{"formula": "orthorhombic Na₂O₂Pt", "sg": "Immm, #71", "case": "(001)-plane biaxial strain: -2.4%", "xc": "LDA", "lowest optical phonon at the zone centre (negative if imaginary) [cm⁻¹]": 139.3}
{"formula": "monoclinic CrMo₃O₁₂", "sg": "Pm, #6", "xc": "rev-vdW-DF2", "mean electron mass [m_e]": 1.45}
{"formula": "monoclinic CoCuN₄Sr₄", "sg": "C2/m, #12", "case": "(001)-plane biaxial strain: +1%", "xc": "PBEsol", "volume [Å³/atom]": 17.9}
{"formula": "rhombohedral In₂N₅Sc₂Y", "sg": "R3m, #160", "xc": "MACE-MPA-0 (machine-learned potential)", "bulk modulus [GPa]": 169}
{"formula": "monoclinic Al₂CoRh", "sg": "C2/m, #12", "xc": "PBE", "remark": "not the ground state", "calculated band gap [eV]": 0.00}
{"formula": "hexagonal GeN₂Zn", "sg": "P6̄m2, #187", "case": "at 4 GPa", "xc": "r²SCAN+D3(BJ)", "calculated band gap [eV]": 0.00, "measured": "GeN2Zn (orthorhombic, Pna21) at ambient pressure: band gap 3.3 eV (direct)"}
{"formula": "orthorhombic KO₃Sb", "sg": "Pnma, #62", "case": "(100)-plane biaxial strain: -2.4%", "xc": "HSE06@PBE", "remark": "doubtful: a single step from semilocal orbitals may not be sound here", "calculated band gap [eV]": 0.72}
{"formula": "spinel MgGa2O4", "sg": "Fd-3m", "case": "at 1.5 GPa", "xc": "PBEsol", "lowest optical phonon at the zone centre (negative if imaginary) [cm⁻¹]": 132.6, "mean electronic relative permittivity": 3.663, "long-wavelength refractive index (mean over directions)": 1.914, "birefringence (extraordinary less ordinary index)": 0.000, "measured": "MgGa2O4 (spinel, Fd-3m) at ambient pressure: refractive index 1.88 (single crystal, at 600 nm, ellipsometry)"}
{"formula": "LaInSb", "sg": "I41md", "case": "at 2 GPa", "xc": "PBE", "calculated band gap [eV]": 0.00}
{"formula": "cubic Cd₃GaN", "sg": "Pm3̄m, #221", "xc": "PBE", "lowest optical phonon at the zone centre (negative if imaginary) [cm⁻¹]": -34.45}
{"formula": "orthorhombic LaO₄Ta", "case": "+4.5% shear, axes [100] and [010]", "xc": "PBEsol", "energy relative to the unstrained cell [meV/atom]": 4.582, "shear stress [GPa]": 2.410}
{"formula": "tetragonal Ag₃Co₃Sb₂", "sg": "P4mm, #99", "xc": "r2SCAN", "density of states within about 0.2 eV of the Fermi level [states/eV per atom]": 0.540, "spin polarisation near the Fermi level [%]": -54.11, "largest spin moment on one atom [μB]": 2.047}
{"formula": "orthorhombic Bi₈CdNi", "sg": "C222, #21", "xc": "PET-OMat-S (machine-learned potential)", "lowest optical phonon at the zone centre (negative if imaginary) [cm⁻¹]": 22.04}
{"formula": "tetragonal Cd₂SeTe", "sg": "P4̄m2, #115", "xc": "PBEsol", "energy of formation [eV/atom]": -0.46}
{"formula": "cubic PPb₂ScSe₆", "sg": "Fm3̄m, #225", "xc": "PBE", "remark": "doubtful: it includes the strain energy of another functional's geometry", "energy of formation [eV/atom]": -0.31}
{"formula": "orthorhombic Hf₃O₈Zr", "sg": "Pmm2, #25", "case": "(100)-plane biaxial strain: +2.25%", "xc": "PET-OMAD-S+D3(BJ) (machine-learned potential)", "energy relative to the unstrained cell [meV/atom]": 9.866, "mean in-plane stress, positive in tension [GPa]": 6.250}
{"formula": "tetragonal LiMg₆MnO₈", "sg": "P4/mmm, #123", "case": "(100)-plane biaxial strain: -2%", "xc": "PBEsol", "net moment [μB/atom]": 0.25}
{"formula": "rhombohedral BaO₃Ti", "sg": "R3m, #160", "xc": "LDA", "calculated band gap [eV]": 2.53, "measured": "BaO3Ti (P4mm): band gap 3.3 eV (n-type)"}
{"formula": "rhombohedral MoSeTe", "sg": "R3m, #160", "case": "+4.5% shear, axes [11̄00] and [112̄0]", "xc": "PBE+D3(BJ)", "mean distance to the nearest neighbour [Å]": 2.582, "shortest distance from Te to its first shell of neighbours [Å]": 2.694, "longest distance from Te to its first shell of neighbours [Å]": 2.727}
{"formula": "trigonal Cr₃Mo₄N₈Ti", "sg": "P3m1, #156", "case": "at 4 GPa", "xc": "r2SCAN", "calculated band gap [eV]": 0.00}
{"formula": "trigonal Al₂Cu₆GaIn₃O₁₂", "sg": "P3̄1m, #162", "case": "(0001)-plane biaxial strain: +2%", "xc": "PBE", "calculated smallest direct gap [eV]": 0.609}
{"formula": "monoclinic Mo₂Nb₂W", "sg": "C2/m, #12", "case": "uniaxial strain ∥ [010]: +2.4%", "xc": "PBEsol", "longest distance from Mo to its first shell of neighbours [Å]": 3.226, "mean transverse strain [%]": -0.770}
{"formula": "Td-Te₂W", "xc": "rVV10", "volume [Å³/atom]": 27.0}
{"formula": "IrMn", "sg": "P4/mmm", "case": "+2.4% biaxial strain in the (001) plane", "xc": "LDA", "net moment [μB/atom]": 0.00}